With LAK ΔSCF on r2SCAN geometries, we obtain for a Zn atom (with a share of the trapped electrons; neighbours O at 2.01, 2.01 and 2.06 Å; nearest metal Ga at 2.51 Å; 1.76 Å from the defect) at an O vacancy (charge 0; the missing O was bonded to 1 In, 2 Ga and 1 Zn; nearest metals Ga at 1.7 Å, Zn at 1.8 Å, In at 2.4 Å, Ga at 2.5 Å and Ga at 3.4 Å) in amorphous InGaZnO4 of low density (5.53 g/cm³) (remark: not checked against measurements; a learned potential made the glass) a Zn 2p binding energy relative to the average for zinc in the defect-free film of -0.18 eV.